formula  space group  system  method  remark  result
HfPtSi  P21/m  neutral Pt interstitial, 36-atom cell, from the pure elements  rev-vdW-DF2  doubtful: it includes the strain energy of another functional's geometry  defect formation energy 3.82 eV
Ni₅Fe₂  R-3m  -  DFT (r2SCAN)  -  ΔH_f 0.00 eV per atom
ordered Cs₁.₅K₀.₅H₂SSe  P1  -  PBEsol+SOC  -  directionally averaged hole effective mass (harmonic mean) 0.939 m_0
AlRuNbMg  F-43m  (110) facet, 8.8 Å film  HISS  doubtful: it includes the strain energy of another functional's geometry  surface energy σ 2.19 J m⁻²
Al₄Pt₂Cr  C2/m  -  PBEsol+DMFT  -  largest lasting magnetic moment of any d shell in the paramagnetic regime 3.050 Bohr magnetons; max. instantaneous d moment 3.353 Bohr magnetons
LuPtP  P-6m2  (11-20) surface, 4.1 Å film  DFT (r2SCAN)  -  electronic DOS in a window of about ±0.2 eV centered on the Fermi energy 0.414 states/eV per atom
WTa₂HfSi₂  Fmm2  -  PET-OMAD-S (machine-learned potential)  -  V/N 15.9 Å^3/atom
NpSi₃  P4/mmm  Ti at the Np position (TiNp), 1 in 8  DFT-PBEsol  -  a-axis lattice constant 3.957 Å; lattice parameter c 3.903 Å; doped-site bond distance d_avg, averaged over the 12 nearest neighbours 2.738 Å; relative change in volume per atom -1.622 %
V4WIr5  P4/mmm  (110) surface, 5.8 Å film  hybrid DFT (HSE06)  -  WF 4.89 eV
Al₂Ga₃InP₆  C2  (100) facet, 11.7 Å film  N12-SX  -  calculated bandgap 1.94 eV
ordered In₀.₅Ga₀.₅Se  P3m1  Bi at the Se position (BiSe) (site 4 of 4), 1 in 16  r²SCAN+rVV10  doubtful: the moment doesn't fit the electron count, so bands are partly filled on this k-mesh  net μ_spin per cell 0.778 Bohr magnetons; highest spin moment of any atom 0.265 Bohr magnetons
In₂Ir₂Sr  I4/mmm  (100) facet, 6.7 Å film  SevenNet-l3i5 (machine-learned potential)  -  surface energy σ 0.79 J m⁻²
V₃MgO₄F₄  Pm  -  MS-B86bl  -  highest spin moment of any atom 1.795 Bohr magnetons
NiCs₂Cl₅  I4mm  (100) facet, 10.8 Å film  DFT (r2SCAN)  -  magnetization M 0.12 μ_B/atom
Be₂MgP₂  P-3m1  (10-11) facet, 14.0 Å film  SevenNet-l3i5 (machine-learned potential)  -  surface energy σ 0.57 J m⁻²
VRbBr₃  P6₃/mmc  -  SevenNet-0 (machine-learned potential)  -  ΔH_f -1.34 eV per atom
Sr14CaMg  P4/mmm  neutral Sr vacancy (site 5 of 5), 32-atom cell  DFT (r2SCAN)  -  electronic DOS in a window of about ±0.4 eV centered on the Fermi energy 1.230 states/eV per atom
InNi₂Zr₂  Cmmm  (110) facet, 3.8 Å film  hybrid DFT (HSE06)  doubtful: it includes the strain energy of another functional's geometry  surface energy σ 1.95 J m⁻²
TiCu2Al  P63/mmc  (10-10) surface, 3.5 Å film  DFT (LDA)  doubtful: it includes the strain energy of another functional's geometry  surface energy σ 2.52 J m⁻²
Sn₂ZrSc₃N₂  P3m1  Ti at the Zr position (TiZr), 1 in 4  DFT (r2SCAN)  -  a-axis lattice constant 3.287 Å; lattice parameter c 14.40 Å; doped-site bond distance d_avg, averaged over the 3 nearest neighbours 2.180 Å; relative change in volume per atom -1.005 %
In2Ga3P5  Imm2  -  GFN1-xTB (tight binding)  -  V/N 23.7 Å^3/atom
In7GaSe4S4  P1  Br substituting for Se (site 1 of 4), 1 in 8  r²SCAN+D4  doubtful: the moment doesn't fit the electron count, so bands are partly filled on this k-mesh  net μ_spin per cell 0.771 Bohr magnetons; highest spin moment of any atom 0.060 Bohr magnetons
Al₇Rh₂Ru₅  P2/m  Sn at the Al position (SnAl) (site 3 of 4), 1 in 14  DFT (r2SCAN)  -  substitutional energy 1.38 eV
YSc7N8  P4/mmm  C substituting for N (site 3 of 5), 12.5% C  DFT (r2SCAN)  -  calculated gap between the highest occupied and lowest unoccupied levels 0.000 eV
PdRh₂Mg₆  P-3m1  -  PET-OMAD-S (machine-learned potential)  -  softest optical mode frequency at q = 0 (negative if unstable) 74.32 cm⁻¹
InGa2Sb3  C2221  (110) surface, 12.0 Å film  hybrid DFT (HSE06)  -  calculated bandgap 0.00 eV
GaAg₂Ca₄  R-3m  (0001) facet, 8.3 Å film  DFT (r2SCAN)  -  surface energy σ 0.48 J m⁻²
Pb₃MgS₄  R-3m  -  PET-OMAD-S (machine-learned potential)  -  ΔH_f -0.75 eV per atom
Mo₄Ta₅Hf  P4/mmm  (110) facet, 6.8 Å film  DFT-PBEsol  -  calculated bandgap 0.00 eV
In2Ga2N3As  Cm  (010) surface, 8.5 Å film  hybrid DFT (HSE06)  -  EA 4.32 eV
Sn₂AuPd₃Sb₆  R-3  Cu at the Pd position (CuPd), 1 in 6  DFT-PBEsol  -  substitutional energy 1.25 eV
trirutile zinc tantalate  -  C at the O position (CO) (site 1 of 2), 8.33% C  PBEsol+SOC  -  net μ_spin per cell 1.996 Bohr magnetons; highest spin moment of any atom 0.704 Bohr magnetons; largest magnitude of the atomic orbital moment μ_L 0.003 Bohr magnetons